Crystal & Case & Functional & Remark & Quadrupole coupling C_Q of ²H [MHz] & Field-gradient asymmetry η \\
\hline
reduced-density amorphous InGaZnO$_{4}$ (ρ = 5.24 g cm⁻³) & H atom (of a hydroxyl; nearest O at 0.971 and 2.09 Å; its O has Zn at 2.05 Å (which has 5 O), In at 2.15 Å (6 O)) at interstitial H (charge -1; as a hydroxyl; nearest metals Zn at 2.7 Å, In at 2.7 Å, Ga at 3.0 Å, Ga at 3.1 Å and In at 3.2 Å) & LAK on r2SCAN geometries & such values missed their lab check, which had only other elements; a learned potential made the glass; metals trap two of the electrons, and in HSE06 such forms are almost never as stable as charge +1; includes a lasting rearrangement of the glass & 0.280 & 0.04 \\
amorphous indium gallium zinc oxide with an atomic ratio of In:Ga:Zn = 1:3:6 & H atom (of a hydroxyl; nearest O at 0.990 and 1.81 Å; its O has Zn at 1.92 Å (which has 3 O), Zn at 2.04 Å (5 O)) at an O vacancy holding two H (charge +2; as one H on metal and a hydroxyl; the missing O was bonded to 1 In, 1 Ga and 2 Zn; nearest metals Ga at 1.9 Å, Zn at 2.0 Å, Zn at 2.2 Å, In at 3.1 Å and Ga at 3.5 Å) & HSE06 on r2SCAN geometries & such values missed their lab check, which had only other elements; a learned potential made the glass & 0.224 & 0.08 \\
amorphous In-Ga-Zn oxide (In:Ga:Zn = 2:2:1) & H atom (of a hydroxyl; nearest O at 0.986 and 1.67 Å; its O has In at 2.23 Å (which has 6 O), In at 2.25 Å (6 O)) at interstitial H (charge -1; as a hydroxyl; nearest metals Ga at 2.3 Å, In at 2.6 Å, In at 2.7 Å, Ga at 2.7 Å and In at 2.9 Å) & r2SCAN & such values missed their lab check, which had only other elements; a learned potential made the glass; the structure isn't a minimum in HSE06; metals trap two of the electrons, and in HSE06 such forms are almost never as stable as charge +1 & 0.219 & 0.05 \\
amorphous indium gallium zinc oxide with an atomic ratio of In:Ga:Zn = 1:3:2 & H atom (neighbours Ga at 1.83 Å (which has 4 O), In at 1.88 Å (4 O); nearest O at 2.47 and 2.67 Å) at an O vacancy holding one H (charge -1; as H on metal; the missing O was bonded to 2 In and 1 Ga; nearest metals Ga at 1.8 Å, In at 1.8 Å, In at 2.0 Å, Ga at 3.2 Å and Ga at 3.2 Å) & HSE06 on r2SCAN geometries & such values missed their lab check, which had only other elements; a learned potential made the glass; it may ionize in a larger cell; metals trap two of the electrons, and in HSE06 such forms are almost never as stable as charge +1 & 0.038 & 0.89 \\
amorphous In-Ga oxide (In:Ga = 1:2) & H atom (of a hydroxyl; nearest O at 0.979 and 1.76 Å; its O has In at 2.10 Å (which has 5 O), In at 2.15 Å (6 O)) at interstitial H (charge -1; as a hydroxyl; nearest metals Ga at 2.5 Å, In at 2.6 Å, Ga at 2.7 Å, In at 2.7 Å and In at 3.5 Å) & LAK on r2SCAN geometries & such values missed their lab check, which had only other elements; a learned potential made the glass; metals trap two of the electrons, and in HSE06 such forms are almost never as stable as charge +1; includes a lasting rearrangement of the glass & 0.241 & 0.11 \\
amorphous indium zinc oxide with an atomic In:Zn ratio of 1:3 & H atom (neighbours Zn at 1.64 Å (which has 3 O), In at 1.95 Å (5 O); nearest O at 2.73 and 2.74 Å) at an O vacancy holding one H (charge +1; as H on metal; the missing O was bonded to 2 In and 1 Zn; nearest metals Zn at 1.8 Å, In at 2.1 Å, Zn at 2.7 Å, In at 2.7 Å and Zn at 2.9 Å) & r2SCAN & such values missed their lab check, which had only other elements; a learned potential made the glass; includes a lasting rearrangement of the glass & 0.075 & 0.08 \\
amorphous In-Zn oxide (In:Zn = 1:5) & H atom (of a hydroxyl; nearest O at 1.021 and 1.52 Å; its O has Zn at 2.00 Å (which has 3 O), Zn at 2.01 Å (4 O), Zn at 2.02 Å (4 O)) at interstitial H (charge -1; as a hydroxyl; nearest metals Zn at 2.4 Å, Zn at 2.5 Å, Zn at 2.5 Å, Zn at 2.6 Å and Zn at 2.7 Å) & r2SCAN & such values missed their lab check, which had only other elements; a learned potential made the glass; metals trap two of the electrons, and in HSE06 such forms are almost never as stable as charge +1; includes a lasting rearrangement of the glass & 0.145 & 0.10 \\
Ga$_{2}$O$_{3}$ with an amorphous structure & H atom (of a hydroxyl; nearest O at 1.006 and 1.57 Å; its O has Ga at 2.00 Å (which has 6 O), Ga at 2.00 Å (5 O), Ga at 2.32 Å (5 O)) at interstitial H (charge +1; as a hydroxyl; nearest metals Ga at 2.4 Å, Ga at 2.5 Å, Ga at 2.6 Å, Ga at 2.6 Å and Ga at 2.7 Å) & LAK on r2SCAN geometries & such values missed their lab check, which had only other elements; a learned potential made the glass & 0.169 & 0.01 \\